Computed values

1. AlNbO$_4$ (aluminum niobate) in Pnc2, +0.8% uniaxial strain along [100]: HSE06 volume 10.1 Å³ per atom
2. Cd$_4$SbAs$_3$Br$_4$ in Cm: rVV10 (remark: doubtful: the cell and its end members may not have kept one structure) energy of mixing from CdSbBr and CdAsBr in the P21/m structure 1.771 meV/atom
3. defect chalcopyrite Al$_2$CdTe$_4$: PET-OMAD-S (machine-learned potential) elastic constant C44 26.53 GPa, Poisson's ratio (Hill average) 0.244, longitudinal speed of sound in a polycrystal 3.224 km/s, transverse speed of sound in a polycrystal 1.875 km/s, elastic Debye temperature 195.9 K
4. D022 Pd$_3$V, +2% biaxial strain in the (001) plane, other dimensions held: PBEsol net magnetic moment 0.12 μB per atom
5. In$_2$Au$_5$Ag in I4/mmm: LDA (remark: doubtful: it includes the strain energy of another functional's geometry) formation energy -0.10 eV per atom
6. double perovskite Sr2AlTaO6 in Fm-3m, at 8 GPa: PBEsol (remark: without LO-TO splitting) highest zone-center phonon frequency 907 cm⁻¹
7. InV$_2$ in I4/mmm: LDA lowest optical phonon at the zone centre (negative if imaginary) 165.5 cm⁻¹
8. Ra$_3$BaF$_8$ in Pm$\bar{3}$m: PBEsol bulk modulus 58 GPa
9. SnPdTe$_4$ in C2/m: r²SCAN+D3(BJ) density 7.152 g/cm³, mean distance to the nearest neighbour 2.749 Å, lattice constant a 12.11 Å, lattice constant b 4.108 Å, lattice constant c 6.969 Å, β of the conventional cell 100.0 °
10. In3Ga2AsSb4 in R3m: rSCAN (remark: doubtful: it includes the strain energy of another functional's geometry) formation energy -0.24 eV per atom
11. ScHBrI in R3m: HSE06+D3(BJ) calculated smallest direct gap 3.430 eV, hole mass (harmonic mean over directions) 0.757 m_e, shear modulus (Hill average) 22.73 GPa, Young's modulus (Hill average) 56.61 GPa, elastic constant C11 116.7 GPa, elastic constant C12 30.30 GPa
12. Al$_2$Cs$_2$As$_2$S in C2/m, at 8 GPa: HSE06 longest distance from As to its first shell of neighbours 2.455 Å, change in volume -17.20 %